First-principles data

- Sb3 Sn1 (space group R-3m): PET-MAD-S 1.6 (machine-learned potential) volume 30.9 Å³/atom
- Co4 Fe1 Hf1 (space group F-43m): PET-OMat-S (machine-learned potential) volume 12.7 Å³/atom
- Bi2 O9 Si3 (space group P63/m): PET-MAD-S 1.6+D3(BJ) (machine-learned potential) volume 13.6 Å³/atom
- C1 Cl3 F3 Ge1 (space group C2/m): r²SCAN+D3(BJ)-ATM formation energy -1.39 eV/atom